Calculated properties

Compound; Symmetry; System; Functional; Remark; Work function Φ [eV]
BaAu2Sn2; P4/nmm; (100) surface, 4.8 Å film; DFT-r2SCAN; -; 3.41
Ba3Ag2Sn2; C2/m; (010) surface, 4.9 Å film; AM05; -; 0.57
Al₂AgAu₂Ca; P3̄m1, No. 164; (112̄0) slab, 4.4 Å film; rMS-RPBEl; -; 3.92
ordered SrMg₀.₅Zn₀.₅; R3m, No. 160; (112̄0) slab, 9.5 Å film; WC; -; 1.76
PdTi₂N; R3̄m, No. 166; (112̄0) slab, 5.9 Å film; DFT-r2SCAN; -; 3.44
Y₂Ba₂Ge₂O; I4/mmm, No. 139; (100) slab, 11.6 Å film; optB88-vdW; -; 2.07
Zr₄N₃; I4/mmm, No. 139; (100) slab, 11.4 Å film; r2SCAN+D3(BJ); -; 2.69
Sn₂Ir; -; (311)-oriented film, about 8 Å thick; HISS; -; 4.75
SrZn2Al2; -; (100) film, about 8 Å thick (on the ordered crystal's own axes), with In for the outermost Al; OFR2; -; 3.82
ScSbSe; -; (110)-oriented film, about 11 Å thick (on the ordered crystal's own axes), with Al for the outermost Sc; DFT-PBEsol; -; 3.92
TaWS3Se; Pm; sheet, 3 layers; HSE12+SOC; doubtful; 5.73
CuWTa₂; P4/mmm, No. 123; (110) slab, 6.9 Å film; DFT-HSE06; -; 4.83
Ga3NAsSb; Imm2; (100) surface, 7.5 Å film; DFT (LDA); -; 4.67
Ga₂Fe₃; -; (101̄1)-oriented film, about 8 Å thick, with Ru for the outermost Fe; DFT-r2SCAN; doubtful; 4.51
CeSbTe; -; (001)-oriented film, about 9 Å thick; WC; -; 4.49
InRhY; P6̄2m, No. 189; (101̄0) slab, 6.4 Å film; DFT (LDA); -; 3.06